Calculated properties

Within RPBE, a neutral S vacancy in NiS (P42/mmc) (32-atom cell, S-rich) (remark: doubtful: it includes the strain energy of another functional's geometry) is found to have an E_form of 2.07 eV. Within PW91, a neutral P-site vacancy (VP) (site 4 of 6) in triclinic ruthenium tetraphosphide (30-atom cell, P-rich) (remark: doubtful: it includes the strain energy of another functional's geometry) is found to have an E_form of 3.14 eV.